Computed values

SevenNet-0 (machine-learned potential) run on Sn3Si (space group P-4m2) finished: highest Γ-point phonon frequency of the simulation cell = 301.4 1/cm, alloy formation energy referenced to the Fd-3m phases of silicon and tin = 116.8 meV/atom
PET-OMAD-S (machine-learned potential) run on In2SbAs (space group P-4m2) finished: highest Γ-point phonon frequency of the simulation cell = 198.6 1/cm, mixing enthalpy with respect to F-43m InSb and F-43m InAs = 17.16 meV/atom
PET-OMAD-S (machine-learned potential) run on Au2In4Ag3Sn (space group Amm2) finished: highest Γ-point phonon frequency of the simulation cell = 132.0 1/cm
GGA-PBEsol run on Ga2SbP (space group P-4m2) finished: highest Γ-point phonon frequency of the simulation cell = 322.0 1/cm, mixing enthalpy with respect to F-43m GaSb and F-43m GaP = 72.13 meV/atom